{"compound": "clean Ti(0001)", "system": "surface Ti atom (bonded to H and 9 Ti; 0.1 Å below the adsorbate-free surface's top heavy atom) beside reacted hexafluoroacetylacetone (enol) (split into C5HF4O2 (on Ti), 2 × F (on Ti) and H (on Ti)), surface coverage 0.84 nm⁻²", "method": "r2SCAN+rVV10", "remark": "other products may be lower", "length of the Ti–H bond [Å]": 1.83, "shortest Ti-Ti bond distance [Å]": 2.73, "maximum bond distance r_max(Ti–Ti) [Å]": 2.94}